Within PBEsol, the neutral Mo vacancy (site 2 of 4) in monoclinic W₅Mo₇ (P2/m, No. 10) (24-site supercell, μ_W at the W-rich limit) is found to have a defect formation energy of 3.26 eV.
A neutral Al vacancy in Al2S2Se (I41md) (40-atom cell, from the pure elements) was studied in LDA (remark: doubtful: it includes the strain energy of another functional's geometry), where its defect formation energy equals 4.54 eV.
The neutral Se vacancy (site 2 of 5) in trigonal ordered In₀.₈₇₅Ga₀.₁₂₅Se₀.₆₂₅S₀.₃₇₅ (P3m1, No. 156) (48-atom supercell, referenced to the pure elements) was studied in LDA (remark: doubtful: it includes the strain energy of another functional's geometry), where its defect formation energy equals 2.20 eV.
The neutral Pb vacancy (site 6 of 7) in monoclinic Pb₇S₃SeTe₃ (Cm, No. 8) (42-atom supercell, referenced to the pure elements) was studied in PBEsol (remark: doubtful), where its defect formation energy equals 2.18 eV.